Computed values

PBEsol gives NiAl3 (I4/mmm) a DOS within ~0.2 eV of E_F of 0.494 states/eV per atom, an average v_F of 6.821 10⁵ m/s, a directionally averaged bare plasma frequency of 7.293 eV, an ω_p (basal plane) of 7.398 eV, a bare c-axis plasma frequency ω_p,c of 7.077 eV and a direction-averaged ρλ of 7.274 10⁻¹⁶ Ω m².
PBEsol gives hexagonal MnS (#194) (-3.6% strain applied along the [0001] axis) (remark: doubtful) a DOS within ~0.2 eV of E_F of 0.152 states/eV per atom.